Calculated properties

[HSE06 ΔSCF on r²SCAN+rVV10 geometries] amorphous HfO2 with 6.7 OH groups/nm², C atom (bonded to 3 H and Si; one of 2 alike) of intact adsorbed SiMe2Cl2, 0.84 nm⁻² coverage (remark: its lab check passed, but had no case like this; one small patch, and a learned potential made the glass; at best metastable, as a reacted form is lower; a bond of the surface opens): C 1s BE (vs. E_vac of the adsorbate-free surface, one-point calibration to experiment) = 289.01 eV